Simulation summary

When Ba2ThCu2Se5 in C2/m, no. 12 is calculated with DFT (PBEsol), the lowest optical phonon frequency at Γ (imaginary shown as negative) is 54.91 cm^-1.
We ran PET-OMAD-S (machine-learned potential) on tetragonal RhLaBN in #129 and found that its lowest optical phonon frequency at Γ (imaginary shown as negative) is 30.29 cm^-1.